bilayer of GaSe-type Ga2SSe (S-Ga-Ga-Se from the bottom) on PtSe2 sliding from AbC AbbA to AbC BccB stacking, stacking sequence read from the bottom up, capital letters denote anions, lattice-matched by strain by rev-vdW-DF2 (remark: not checked against measurements; sensitive to the choice of valence shells) -> interlayer binding energy (in AbC AbbA stacking) 17.13 meV/Å², interlayer sliding barrier for sliding away from AbC AbbA stacking 22.37 meV per unit cell, ΔE_slide/A out of AbC AbbA stacking 1.884 meV/Å², per-cell sliding energy barrier out of AbC BccB stacking 12.69 meV per unit cell, peak interlayer shear stress (out of AbC AbbA stacking) 446 MPa
single-layer PtS2 stacked on polar single-layer CuBiP2S6, √3×√3/1×1 supercell, twist angle 30°, polar layer strained to match, its polarization pointing toward PtS2, which is on its Cu side by optB86b-vdW (remark: not checked against measurements; this method probably binds layers somewhat too strongly) -> interlayer BE 22.44 meV/Å²
single-layer SnSe2 stacked on polar single-layer CuBiP2Se6, √3×√3/1×1 supercell, twist angle 30°, polar layer strained to match, its polarization pointing toward SnSe2, which is on its Cu side by rev-vdW-DF2 (remark: not checked against measurements; sensitive to the choice of valence shells) -> interlayer BE 18.31 meV/Å², interlayer distance between facing atomic planes 3.020 angstrom
parallel bilayer of boron phosphide sliding from Ab Bc to Ab Ca stacking, anion positions in capital letters, lowest atomic plane first by rev-vdW-DF2 (remark: not checked against measurements; this method probably binds layers somewhat too strongly) -> interlayer BE 19.56 meV/Å², barrier height along the sliding path 10.54 meV per unit cell, sliding energy barrier per unit area 1.181 meV/Å²
parallel bilayer of H-WTe2 on HfS2 sliding from AbC AbA to AbC BcB stacking, stacking sequence read from the bottom up, capital letters denote anions, lattice-matched by strain by DFT-LDA (remark: not checked against measurements; rough, as the gap is nearly or fully closed; the LDA lacks long-range dispersion) -> interlayer binding energy (in AbC AbA stacking) 14.61 meV/Å²